{"compound": "tetragonal Cs2CuF4", "space_group": "I4/mmm", "method": "PBEsol", "volume [Å³ per atom]": 18.3}
{"compound": "NaBSe2", "space_group": "I-42d", "method": "EV93", "mean electron effective mass [electron masses]": 0.70}